## one Sn adatom on defective free-standing monolayer 1T-PtSe2 (one Pt vacancy), landing site when arriving from above
r²SCAN+rVV10 results
remark: the atom pulls one of the sheet's from its place
Sn magnetic moment (Hirshfeld): 0.00 Bohr magnetons
M_tot: 0.0 Bohr magnetons